Simulation summary

Crystal & Space group & Method & net magnetic moment μ [Bohr magnetons per atom] \\
\hline
trigonal MnP₂Se₂ & No. 164 & vdW-DF-cx & 0.44 \\